First-principles data

hexagonal Y2O2S, sulfur-site vacancy (VS) | DD-RSH-CAM (remark: further charges may be stable) | transition level above valence band (+2/+1) 2.60 eV | transition level below conduction band (+2/+1) 2.28 eV | transition level above valence band (+1/0) 3.48 eV | transition level below conduction band (+1/0) 1.40 eV
YTixAl1−xO3 (x = 0.5) (Pnma), configurationally random alloy | r²SCAN+U | mixing energy 17.2 meV/atom | interaction parameter 0.345 eV per shared site | net spin moment 0.10 μB/atom | density 5.29 g/cm³ | volume above Vegard's law 0.5 %
ordered Sn0.25Ge0.5Si0.25(101) (I-42d), terminated by a half layer of Ge, with Sn beneath, from the bulk band edges | hybrid DFT (HSE06) | electron affinity 3.56 eV
RbNaS(001) (P4/nmm), Rb-terminated, with S beneath, from the bulk band edges | hybrid DFT (HSE06) | ionization potential 3.41 eV
V2O5 (Cmcm), chlorine on the oxygen site (Cl_O), on the 8f position with (x, y, z) = (0, 0.04, 0.12) | r²SCAN+rVV10 with HSE06 band edges | unpaired electrons (charge +1) 0.00 | unpaired electrons (charge 0) 1
cubic Lu2O3, chlorine on the oxygen site (ClO) | hybrid DFT (HSE06) | emission width at 300 K (hole capture at charge 0) 0.67 eV
RhGeS3 (P21/m) | r²SCAN+rVV10 | nearest neighbours (Ge–S) 2.30 Å | nearest neighbours (Rh–S) 2.37 Å
Zr2SiAsTe2 (P-4m2) | r²SCAN+rVV10 | calculated band gap 0.00 eV
defect chalcopyrite MnGa2S4 | DFT (r2SCAN) | formation energy -0.92 eV/atom
BaAgSb (P63/mmc), tellurium on the antimony site (TeSb) | hybrid DFT (HSE06) | transition level above valence band (+1/0) 0.51 eV | transition level below conduction band (+1/0) 0.00 eV
Cu2CdSnSe3S (Cm), antimony on the tin site (SbSn), Δμ at the growth limit of lowest defect ΔHf | r²SCAN with HSE06 band edges | formation energy with Fermi level at valence band top (charge +1) 0.25 eV | formation energy with Fermi level at valence band top (charge 0) 0.87 eV | formation energy with Fermi level at valence band top (charge -1) 1.84 eV
Pb2NbO2(SeO3)2Cl (P21), nitrogen on the oxygen site (NO), 2a (0.44, 0.22, 0.37) | r²SCAN with HSE06 band edges (remark: further charges may be stable) | unpaired electrons (charge +3) 0.00 | unpaired electrons (charge 0) 1 | unpaired electrons (charge -1) 0.00
AgCuGa2Se4 (I-4), Ag vacancy | r²SCAN with HSE06 band edges | transition level above valence band (0/-1) 0.05 eV | transition level below conduction band (0/-1) 1.26 eV
CaHfS3 (Pnma), interstitial Hf | r²SCAN with HSE06 band edges (remark: further charges may be stable) | emission width at 300 K (hole capture at charge +3) 0.40 eV
Rh6Sn4B (P63/mmc), (10-11) surface, ending in B over Rh | DFT (r2SCAN) | work function 4.49 eV
ScAl3N4 (Cm), O on N's site, site 2a at 0.56 0 0.25 | r²SCAN with HSE06 band edges (remark: further charges may be stable) | emission width at 300 K (hole capture at charge 0) 0.60 eV